AM05 gives the GeTe(1 0 0) surface (P4/m) (film thickness 11.1 Å) a γ_surf of 0.10 J m-2.
DFT (LDA) gives the BaIrGe(1 0 0) surface (P4/nmm) (film thickness 6.3 Å) a vacuum work function of 1.96 eV.